Simulation summary

VRu4HfN6 (P3m1, No. 156); PET-OMat-S (machine-learned potential); lowest optical phonon at the zone centre (negative if imaginary): -108.6 cm⁻¹